Q: What does r²SCAN on r²SCAN+rVV10 geometries give for an unsupported (1̄11) nanosheet comprising 3 cationic layers of m-Hf₀.₅Zr₀.₅O₂ (P21/c) (ordering: alternating Hf/Zr planes, in-plane lattice: relaxed, areas: as cut, adsorbates: none) (remark: not checked against measurements)?
A: The surface energy (mean of both faces) is 1.16 J/m2, the energy relative to the bulk monoclinic (P21/c) phase is 531.5 meV per cation and the magnitude of the difference between its faces' vacuum levels is 0.00 eV.

Q: What does LDA on r²SCAN+rVV10 geometries give for a free-standing brookite TiO₂ nanosheet with (010) faces and 7 cation layers (indices based on a 9.2 × 5.4 × 5.1 Å unit cell, bare surfaces) (remark: not checked against measurements)?
A: The surface energy (mean of both faces) is 1.19 J/m2 and the magnitude of the difference between its faces' vacuum levels is 0.01 eV.

Task: estimate the r²SCAN on r²SCAN+rVV10 geometries result for a slab model of the tetragonal HfO₂ (100) surface (P42/nmc, free-standing, 8 cation layers) (indexed with a = 3.6 Å, b = 3.6 Å, c = 5.2 Å, coverage of 5 H₂O per 37 Å² on each surface) (remark: the same calculation in r2SCAN+rVV10 missed its lab check; it may have no barrier to the lower form; only metastable).
Answer: surface energy (mean of both faces, relative to the crystal and free H2O at 0 K) -0.82 J/m2

Q: What does one-shot HSE06 on r²SCAN+rVV10 orbitals and geometries give for a free-standing (111) film of 5 cation layers cut from monoclinic (P21/c) ZrO2 (with 1 NH3 taken up on each face per 49 Å² cell) (remark: not checked against measurements)?
A: The surface energy (mean of both faces, relative to the crystal and free NH3 at 0 K) is 0.84 J/m2, the energy relative to the bulk monoclinic (P21/c) phase and free NH3 at 0 K is 259.1 meV per cation and the energy change from the bare film (per NH3 taken up, negative if favorable) is -1.240 eV.